Computed values

Ca<sub>4</sub>Li<sub>2</sub>PbBi (R-3m)
functional: PET-OMAD-S (machine-learned potential)
formation energy from the elements: -0.49 eV/atom

Ru2Cl3Br3 (Pm)
functional: LDA
remark: doubtful: it includes the strain energy of another functional's geometry
formation energy from the elements: -0.69 eV/atom

Ti<sub>7</sub>C<sub>2</sub>N<sub>5</sub> (C2/m), C2/m ordered phase, 48% dissimilar pairs
functional: optB88-vdW
remark: doubtful: it includes the strain energy of another functional's geometry
formation energy from the elements: -1.73 eV/atom

TaAsCl (R3m)
functional: LDA
remark: doubtful: it includes the strain energy of another functional's geometry
formation energy from the elements: -0.61 eV/atom

WMo3S8 (Pm)
functional: PET-OMat-S (machine-learned potential)
remark: doubtful: it includes the strain energy of another functional's geometry
formation energy from the elements: -0.65 eV/atom

Cu<sub>4</sub>OS (P-43m)
functional: rSCAN
remark: doubtful: it includes the strain energy of another functional's geometry
formation energy from the elements: -0.30 eV/atom

cubic Laves phase ZrIr<sub>2</sub>
functional: PBE
formation energy from the elements: -0.70 eV/atom

tetragonal Ni3Pt3FeCr (P-4m2)
functional: MS2
remark: doubtful: it includes the strain energy of another functional's geometry
formation energy from the elements: -0.18 eV/atom

CdHgSeTe (R3m)
functional: PBEsol
formation energy from the elements: -0.33 eV/atom

La<sub>3</sub>YO<sub>6</sub> (Cm)
functional: BLYP+D3(BJ)-ATM
formation energy from the elements: -3.73 eV/atom

CrMoN<sub>2</sub> (Pmm2)
functional: PET-OMat-S (machine-learned potential)
formation energy from the elements: -0.47 eV/atom

ordered CGe<sub>0.5</sub>Si<sub>0.5</sub> (C2/m)
functional: PET-OMAD-S (machine-learned potential)
formation energy from the elements: 0.43 eV/atom

TaW<sub>3</sub> (Ama2)
functional: PBEsol
remark: doubtful: it includes the strain energy of another functional's geometry
formation energy from the elements: 0.06 eV/atom

InCrO3 (R3c)
functional: r2SCAN
remark: doubtful: it includes the strain energy of another functional's geometry
formation energy from the elements: -2.11 eV/atom

MgZnSn<sub>2</sub>O<sub>6</sub> (Cm)
functional: revPBE
remark: doubtful: it includes the strain energy of another functional's geometry
formation energy from the elements: -1.59 eV/atom

ZrTaSiGe (Pmm2)
functional: BLYP
remark: doubtful: it includes the strain energy of another functional's geometry
formation energy from the elements: -0.10 eV/atom

ordered Hf<sub>0.25</sub>Zr<sub>0.75</sub>O<sub>2</sub> (C2/m)
functional: r2SCAN
formation energy from the elements: -3.77 eV/atom

BiNbO<sub>2</sub> (R-3m)
functional: PBEsol
formation energy from the elements: -1.61 eV/atom

SrCaMn<sub>2</sub>O<sub>5</sub> (Pmmm)
functional: PBE
remark: doubtful: it includes the strain energy of another functional's geometry
formation energy from the elements: -2.26 eV/atom

W<sub>2</sub>MoSi<sub>6</sub> (Fmmm)
functional: SevenNet-0 (machine-learned potential)
formation energy from the elements: -0.47 eV/atom

Co5SiC2 (I4/mcm)
functional: PBE
formation energy from the elements: 0.17 eV/atom

PbSnSSe (R3m)
functional: PBE
formation energy from the elements: -0.48 eV/atom

BaPbTiSnO6 (I-4)
functional: PBE
remark: doubtful: it includes the strain energy of another functional's geometry
formation energy from the elements: -2.17 eV/atom

ordered Ge<sub>1.5</sub>Sn<sub>1.5</sub>N<sub>4</sub> (C2)
functional: PBE
formation energy from the elements: 0.29 eV/atom

WReSe4 (P-6m2)
functional: LDA
remark: doubtful: it includes the strain energy of another functional's geometry
formation energy from the elements: -0.35 eV/atom

Al<sub>2</sub>B<sub>4</sub>N<sub>5</sub>Sb (Cm)
functional: r2SCAN+rVV10
remark: doubtful: the cells may differ in a second way, such as a distortion that only some of them made, so their differences needn't come from the stated change
formation energy from the elements: -0.58 eV/atom

Rb<sub>4</sub>ZnPAs (R3m)
functional: revPBE+D3(BJ)
formation energy from the elements: -0.34 eV/atom

L11 NiCu (R-3m)
functional: PBEsol
remark: doubtful: it includes the strain energy of another functional's geometry
formation energy from the elements: 0.02 eV/atom

Ga<sub>5</sub>AlPSb<sub>5</sub> (Cm)
functional: LAK
remark: doubtful: it includes the strain energy of another functional's geometry
formation energy from the elements: -0.27 eV/atom

VCuI<sub>2</sub>F (C2/m)
functional: PBEsol
formation energy from the elements: -0.76 eV/atom

NiAgCu4 (Cm)
functional: SCAN
remark: doubtful: it includes the strain energy of another functional's geometry
formation energy from the elements: 0.13 eV/atom

SnGe<sub>2</sub>Sb<sub>2</sub>S<sub>6</sub> (R3m)
functional: r2SCAN+rVV10
formation energy from the elements: -0.28 eV/atom